Relaxed structures from a DFT study of these cases:
- a Si dangling bond (backed by two O and one Si) with added Cl near the interface of SiO2 on Si(111)
- a Si dangling bond (backed by two O and one Si) near the interface of SiO2 on Si(111)

They can include metastable forms and reference structures, such as a clean host or a free molecule. Learned potentials proposed many of the starting structures, and made any amorphous part.

A periodic cell (ClH5O85Si182), relaxed in r2SCAN:
273
Lattice="11.5491 0 0 0 13.3358 0 -0.2515 0.7446 30.4363" pbc="T T T"
Si 9.539 3.628 0.547
Si 7.616 0.201 0.638
Si 11.438 0.284 0.685
Si 1.955 3.452 0.723
Si 0.032 6.903 0.73
Si 3.757 6.932 0.743
Si 1.851 10.274 0.709
Si 5.605 10.338 0.682
Si 9.585 10.262 0.663
Si 3.779 0.389 0.766
Si 5.671 3.6 0.804
Si 7.614 6.855 0.837
Si 7.587 9.169 1.338
Si 7.644 2.463 1.379
Si 11.456 2.51 1.425
Si 1.848 12.519 1.423
Si 1.896 5.716 1.48
Si 9.608 5.809 1.473
Si 11.489 9.139 1.48
Si 3.752 9.156 1.513
Si 5.674 12.527 1.494
Si 9.542 12.472 1.472
Si 5.661 5.814 1.577
Si 3.817 2.499 1.738
Si 7.614 9.156 3.742
Si 7.642 2.47 3.772
Si 11.468 2.493 3.805
Si 1.87 5.769 3.843
Si 9.583 5.801 3.829
Si 11.474 9.14 3.831
Si 1.845 12.496 3.799
Si 5.689 12.498 3.849
Si 9.546 12.477 3.825
Si 5.684 5.817 3.907
Si 3.771 9.151 3.857
Si 3.789 2.485 4.029
Si 1.821 1.361 4.648
Si 9.551 1.368 4.6
Si 7.639 4.693 4.592
Si 11.485 4.692 4.64
Si 1.847 8.012 4.603
Si 9.53 8.04 4.585
Si 5.708 8.056 4.623
Si 3.758 11.382 4.624
Si 7.616 11.361 4.594
Si 11.475 11.371 4.602
Si 5.74 1.365 4.664
Si 3.775 4.715 4.721
Si 1.829 1.355 7.007
Si 5.725 1.358 7.009
Si 9.549 1.365 6.964
Si 3.778 4.706 7.048
Si 7.637 4.7 6.953
Si 11.482 4.696 6.988
Si 1.851 8.02 6.958
Si 5.709 8.048 6.981
Si 9.541 8.035 6.959
Si 3.766 11.374 6.985
Si 7.626 11.357 6.958
Si 11.47 11.367 6.961
Si 9.548 3.587 7.75
Si 1.835 10.242 7.743
Si 7.638 0.235 7.766
Si 11.451 0.241 7.781
Si 3.775 0.259 7.78
Si 1.843 3.582 7.786
Si 5.723 3.59 7.763
Si 3.778 6.937 7.773
Si 7.622 6.921 7.766
Si 11.472 6.925 7.752
Si 5.697 10.267 7.766
Si 9.549 10.255 7.76
Si 3.775 0.256 10.147
Si 1.847 3.584 10.133
Si 5.73 3.587 10.108
Si 9.549 3.591 10.098
Si -0.065 6.923 10.113
Si 3.779 6.923 10.12
Si 7.622 6.924 10.134
Si 1.829 10.232 10.097
Si 5.7 10.262 10.124
Si 9.552 10.257 10.129
Si 7.629 13.57 10.119
Si 11.447 13.573 10.141
Si 3.796 2.505 10.889
Si 7.644 2.455 10.89
Si 11.454 2.473 10.889
Si 1.859 5.807 10.913
Si 5.69 5.798 10.913
Si 9.56 5.816 10.885
Si -0.091 9.13 10.939
Si 3.763 9.147 10.88
Si 7.627 9.155 10.914
Si 1.833 12.447 10.876
Si 5.704 12.475 10.934
Si 9.522 12.468 10.962
Si 7.66 2.449 13.239
Si -0.089 2.473 13.232
Si 3.811 2.529 13.236
Si 9.578 5.816 13.234
Si 3.76 9.143 13.22
Si 1.824 12.426 13.219
Si 1.874 5.803 13.277
Si 5.684 5.785 13.274
Si -0.103 9.118 13.317
Si 7.629 9.16 13.276
Si 5.702 12.476 13.302
Si 9.495 12.475 13.337
Si 1.878 1.35 13.831
Si 7.658 4.683 13.942
Si 5.71 1.392 14.023
Si -0.058 4.69 14.033
Si 5.69 8.033 13.958
Si 3.76 11.348 14.025
Si 9.567 1.373 14.129
Si 1.862 8.023 14.055
Si 9.5 8.003 14.118
Si 11.421 11.355 14.06
Si 3.765 4.714 14.187
Si 7.582 11.343 14.199
Si 1.912 1.32 16.109
Si 7.686 4.646 16.257
Si 5.68 8.034 16.277
Si 5.704 1.404 16.365
Si -0.021 4.69 16.386
Si 1.885 8.033 16.413
Si 3.729 11.338 16.372
Si 11.357 11.341 16.415
Si 9.599 1.392 16.528
Si 9.448 7.943 16.51
Si 3.765 4.718 16.635
Si 7.536 11.323 16.628
Si 3.785 13.578 17.029
Si 1.818 3.416 17.145
Si -0.06 6.931 17.122
Si 1.754 10.273 17.094
Si 0.06 13.589 17.072
Si 5.792 3.63 17.167
Si 9.608 3.668 17.248
Si 7.434 6.776 17.167
Si 7.592 13.638 17.182
Si 3.846 7.033 17.324
Si 9.478 10.149 17.318
Si 5.538 10.15 17.29
H 3.731 13.618 18.508
O 1.561 2.882 18.697
O 6.916 6.457 18.727
O 1.627 10.318 18.728
O 0.547 13.705 18.654
O 7.391 0.533 18.805
O 6.127 3.867 18.776
O 9.729 3.916 18.886
O 4.156 7.436 18.919
O 5.203 9.865 18.904
O 9.558 9.91 18.966
Si 0.048 6.919 19.437
Si 1.199 1.556 19.549
Si 6.549 5.163 19.666
Si 4.515 8.727 19.868
Cl 1.55 5.585 19.989
O 10.19 6.317 20.011
O 7.97 11.653 20.039
O 0.532 8.323 20.123
Si 9.508 4.833 20.214
Si 1.581 9.591 20.158
Si 8.017 13.26 20.15
O 2.525 1.019 20.297
O 9.531 13.77 20.324
Si 8.895 10.371 20.373
O 7.917 4.883 20.483
O 3.092 9.154 20.523
O 0.112 1.892 20.69
O 5.301 5.375 20.686
O 7.97 9.24 21.055
O 5.506 8.511 21.151
O 1.097 10.683 21.228
Si 10.613 0.902 21.425
O 10.032 10.745 21.436
O 7.202 13.745 21.422
O 4.776 1.383 21.529
O 10.178 4.216 21.524
Si 3.177 1.446 21.704
H 1.432 6.946 21.826
Si -0.141 11.309 22.043
O -0.178 12.924 21.973
O 2.725 2.954 22.104
Si 6.695 9.18 22.056
Si 5.193 5.529 22.298
Si 6.039 0.885 22.392
O 9.959 1.815 22.6
O 6.305 10.66 22.59
O 6.651 6.105 22.674
O 3.964 6.481 22.778
O 1.391 7.102 22.774
Si 10.431 3.358 22.86
O 2.675 13.777 22.878
O 5.105 4.127 23.102
O 0.425 3.346 23.235
O 6.63 2.045 23.331
O 5.579 13.017 23.339
Si 1.994 3.399 23.491
O 7.074 8.428 23.46
Si 2.568 6.414 23.638
O -0.008 10.853 23.57
Si 6.045 11.587 23.888
O 2.388 4.855 23.985
Si 7.023 6.908 24.013
Si 6.011 3.283 24.14
O 9.708 4.041 24.117
Si 2.299 0.742 24.436
O 2.401 2.34 24.647
O 8.425 6.354 24.631
O 0.772 13.658 24.703
O 7.237 4.077 24.796
O 4.83 11.064 24.806
O 7.35 11.752 24.848
H 9.885 13.091 24.849
O 2.307 10.921 24.922
Si 0.731 10.595 24.973
Si 8.655 4.789 25.057
O 5.794 6.62 25.054
O 2.439 7.135 25.087
O 0.616 9.045 25.338
O 5.067 2.813 25.363
O 3.327 13.275 25.392
Si 3.554 11.681 25.586
Si 11.121 13.083 25.628
Si 1.495 7.945 26.116
O 0.036 11.578 26.057
Si 7.552 11.986 26.441
O 9.101 4.676 26.608
Si 5.74 6.262 26.64
O 7.532 13.557 26.819
Si 5.098 3.236 26.924
O 8.953 11.306 26.89
O 10.917 13.99 26.94
O 5.799 4.696 27.024
O 0.363 7.132 26.972
O 7.059 7.012 27.153
O 2.487 8.608 27.221
O 3.764 11.432 27.175
O 4.383 6.799 27.297
O 6.374 11.272 27.258
O 3.629 3.302 27.568
O 5.915 2.119 27.747
O 8.479 2.435 27.797
O 10.934 3.171 27.81
O 10.642 9.38 27.797
O 1.554 1.765 27.907
Si 9.419 3.731 27.884
Si 7.314 1.353 27.952
Si -0.047 1.669 28.035
Si 3.781 8.089 28.037
O 4.922 9.228 28.043
Si 5.029 10.837 27.998
O 9.483 7.055 28.104
Si 10.923 7.792 28.077
Si 9.318 10.277 28.081
O 8.075 9.24 28.238
Si 7.982 7.627 28.29
Si 2.684 2.625 28.677
O 9.213 4.454 29.325
O 7.344 14.053 29.436
O 11.075 1.083 29.48
O 0.03 7.621 29.537
O 3.393 7.685 29.54
O 9.47 11.113 29.454
O 5.075 11.37 29.514
O 3.51 1.568 29.601
O 1.986 3.807 29.565
O 7.276 7.224 29.671
H 1.616 10.97 29.653
H 5.252 4.369 29.759

A periodic cell (ClH5O85Si182), relaxed in HSE06:
273
Lattice="11.5491 0 0 0 13.3358 0 -0.2515 0.7446 30.4363" pbc="T T T"
Si 9.545 3.621 0.554
Si 7.611 0.21 0.655
Si 11.443 0.283 0.701
Si 1.959 3.455 0.745
Si 0.029 6.904 0.74
Si 3.758 6.932 0.748
Si 1.849 10.279 0.734
Si 5.6 10.337 0.693
Si 9.583 10.26 0.68
Si 3.779 0.394 0.79
Si 5.676 3.601 0.833
Si 7.617 6.857 0.856
Si 7.649 2.467 1.402
Si 11.46 2.509 1.441
Si 7.584 9.171 1.357
Si 1.85 12.522 1.446
Si 1.896 5.72 1.488
Si 9.61 5.804 1.484
Si 11.489 9.139 1.497
Si 3.749 9.154 1.526
Si 5.673 12.526 1.506
Si 9.541 12.474 1.476
Si 5.662 5.818 1.591
Si 3.82 2.503 1.76
Si 7.645 2.473 3.788
Si 11.469 2.495 3.817
Si 1.87 5.774 3.849
Si 9.584 5.801 3.838
Si 11.473 9.142 3.844
Si 7.612 9.16 3.755
Si 1.845 12.499 3.816
Si 9.545 12.481 3.83
Si 5.683 5.821 3.918
Si 3.771 9.152 3.868
Si 5.688 12.499 3.858
Si 3.789 2.488 4.047
Si 9.553 1.369 4.61
Si 7.639 4.697 4.601
Si 11.486 4.694 4.647
Si 1.846 8.014 4.611
Si 9.53 8.04 4.593
Si 5.708 8.059 4.634
Si 3.758 11.384 4.633
Si 7.617 11.364 4.602
Si 11.473 11.373 4.608
Si 1.82 1.364 4.66
Si 5.741 1.367 4.672
Si 3.775 4.72 4.728
Si 1.828 1.359 7.014
Si 5.725 1.361 7.014
Si 9.549 1.368 6.97
Si 7.637 4.705 6.958
Si 11.482 4.7 6.993
Si 1.85 8.024 6.962
Si 9.54 8.038 6.963
Si 5.709 8.052 6.987
Si 3.765 11.377 6.99
Si 7.626 11.361 6.963
Si 11.468 11.371 6.964
Si 3.776 4.711 7.052
Si 1.833 10.246 7.743
Si 7.638 0.239 7.769
Si 11.451 0.244 7.785
Si 3.774 0.262 7.782
Si 1.843 3.586 7.788
Si 5.722 3.593 7.763
Si 9.548 3.591 7.75
Si 3.778 6.941 7.775
Si 7.621 6.925 7.768
Si 11.471 6.929 7.754
Si 5.697 10.271 7.768
Si 9.548 10.258 7.761
Si 3.774 0.261 10.146
Si 1.847 3.588 10.132
Si 5.729 3.591 10.105
Si 9.547 3.596 10.096
Si -0.066 6.928 10.111
Si 3.778 6.928 10.119
Si 7.621 6.928 10.133
Si 1.827 10.237 10.095
Si 5.699 10.268 10.123
Si 9.551 10.262 10.125
Si 7.628 13.574 10.117
Si 11.446 13.577 10.14
Si 3.797 2.509 10.885
Si 7.643 2.46 10.884
Si 11.453 2.478 10.883
Si 1.858 5.812 10.908
Si 5.689 5.802 10.907
Si 9.559 5.821 10.881
Si 11.457 9.135 10.935
Si 3.762 9.152 10.872
Si 7.626 9.16 10.907
Si 1.833 12.451 10.871
Si 5.702 12.481 10.929
Si 9.521 12.472 10.956
Si -0.09 2.479 13.222
Si 3.811 2.534 13.229
Si 7.659 2.454 13.231
Si 9.577 5.822 13.227
Si 3.757 9.149 13.21
Si 1.822 12.431 13.212
Si 1.873 5.809 13.267
Si 5.682 5.79 13.265
Si -0.106 9.124 13.309
Si 7.628 9.165 13.265
Si 5.7 12.483 13.293
Si 9.494 12.48 13.327
Si 1.877 1.357 13.816
Si 7.656 4.688 13.929
Si 5.688 8.038 13.942
Si 5.71 1.399 14.018
Si -0.058 4.695 14.02
Si 1.861 8.029 14.041
Si 3.759 11.353 14.012
Si 9.567 1.379 14.115
Si 9.499 8.009 14.108
Si 11.419 11.361 14.051
Si 3.763 4.72 14.176
Si 7.58 11.349 14.182
Si 1.915 1.328 16.093
Si 7.682 4.651 16.242
Si 5.678 8.041 16.258
Si 5.707 1.412 16.36
Si -0.021 4.696 16.37
Si 1.882 8.04 16.394
Si 3.726 11.344 16.355
Si 11.354 11.35 16.404
Si 9.601 1.399 16.508
Si 9.445 7.951 16.496
Si 3.762 4.728 16.617
Si 7.531 11.331 16.602
Si 3.786 13.583 17.011
Si 1.818 3.422 17.131
Si 7.431 6.781 17.148
Si -0.063 6.936 17.102
Si 1.751 10.278 17.076
Si 0.063 13.6 17.054
Si 5.788 3.641 17.155
Si 9.607 3.675 17.227
Si 7.598 13.642 17.168
Si 3.845 7.044 17.305
Si 5.537 10.156 17.268
Si 9.469 10.16 17.302
H 3.724 13.62 18.489
O 0.551 13.719 18.633
O 1.562 2.885 18.68
O 6.915 6.463 18.704
O 1.628 10.316 18.707
O 7.413 0.525 18.79
O 6.115 3.886 18.762
O 9.725 3.925 18.862
O 4.163 7.453 18.894
O 5.214 9.871 18.881
O 9.531 9.933 18.947
Si 0.059 6.922 19.416
Si 1.209 1.559 19.533
Si 6.551 5.176 19.65
Si 4.525 8.739 19.846
Cl 1.574 5.601 19.942
O 10.216 6.306 20.004
O 0.545 8.323 20.097
Si 1.59 9.591 20.136
O 7.98 11.673 20.071
Si 9.512 4.833 20.195
Si 8.021 13.278 20.151
O 2.539 1.034 20.28
O 9.53 13.796 20.333
Si 8.895 10.378 20.368
O 7.923 4.9 20.454
O 3.104 9.167 20.497
O 0.131 1.878 20.685
O 5.315 5.387 20.685
O 7.969 9.248 21.047
O 5.511 8.523 21.132
O 1.106 10.679 21.208
Si 10.628 0.899 21.424
O 10.048 10.717 21.421
O 7.194 13.785 21.404
O 4.767 1.377 21.545
O 10.159 4.194 21.504
Si 3.17 1.442 21.702
H 1.429 6.802 21.83
Si -0.132 11.292 22.027
O 11.364 12.904 21.956
O 2.721 2.944 22.117
Si 6.7 9.171 22.05
Si 5.205 5.518 22.298
Si 6.034 0.879 22.396
O 10.006 1.811 22.613
O 6.307 10.636 22.613
O 6.659 6.09 22.684
O 3.973 6.457 22.793
O 1.389 7.002 22.768
Si 10.439 3.367 22.851
O 2.655 13.768 22.863
O 5.129 4.108 23.082
O 0.431 3.418 23.222
O 5.59 12.991 23.318
O 6.613 2.018 23.365
O 7.094 8.408 23.441
Si 1.994 3.392 23.502
O 0.011 10.833 23.551
Si 2.579 6.376 23.654
Si 6.044 11.573 23.898
O 2.44 4.821 24.029
Si 7.035 6.899 24.015
Si 6.009 3.277 24.147
O 9.7 4.034 24.104
Si 2.277 0.717 24.419
O 2.36 2.31 24.645
O 8.429 6.338 24.64
O 0.758 13.62 24.689
O 7.239 4.062 24.803
O 4.822 11.061 24.811
O 2.302 10.902 24.939
O 7.337 11.748 24.869
H 9.867 13.106 24.883
Si 0.727 10.577 24.964
Si 8.658 4.773 25.059
O 5.811 6.632 25.063
O 2.422 7.121 25.086
O 0.61 9.028 25.329
O 5.046 2.843 25.366
O 3.312 13.262 25.372
Si 3.545 11.674 25.589
Si 11.118 13.066 25.637
O 0.014 11.551 26.039
Si 1.481 7.93 26.116
Si 7.538 11.979 26.461
O 9.112 4.649 26.606
Si 5.741 6.273 26.645
O 7.517 13.545 26.847
Si 5.094 3.252 26.928
O 8.938 11.303 26.913
O 5.794 4.709 27.028
O 0.347 7.13 26.978
O 10.965 13.961 26.96
O 7.053 7.016 27.176
O 2.468 8.586 27.225
O 3.759 11.448 27.179
O 4.381 6.808 27.291
O 6.361 11.263 27.272
O 3.638 3.313 27.597
O 5.921 2.133 27.733
O 8.486 2.418 27.799
O 10.939 3.147 27.808
O 10.63 9.375 27.805
O 1.571 1.774 27.933
Si 9.428 3.71 27.887
Si 7.308 1.357 27.962
Si 3.768 8.085 28.04
O 4.891 9.236 28.041
Si 5.013 10.839 28.008
Si -0.026 1.657 28.05
O 9.476 7.053 28.112
Si 10.913 7.79 28.085
Si 9.31 10.271 28.097
Si 7.979 7.627 28.306
O 8.071 9.236 28.252
Si 2.694 2.636 28.703
O 9.227 4.425 29.332
O 7.325 0.748 29.455
O 11.098 1.081 29.497
O 0.012 7.625 29.548
O 3.4 7.681 29.547
O 9.468 11.095 29.473
O 5.067 11.358 29.527
O 3.513 1.579 29.63
O 1.996 3.815 29.59
O 7.287 7.23 29.692
H 1.611 10.983 29.679
H 5.264 4.366 29.79
